{"compound": "AgF", "system": "sheet, +1% biaxial strain in its plane", "method": "hybrid DFT (HSE06)", "theoretical band gap [eV]": 1.75}